* Al3B5N8 (space group Pmm2), at 0.5 GPa: rev-vdW-DF2 (remark: doubtful) hole eff. mass (directional harmonic avg.) 1.104 m_e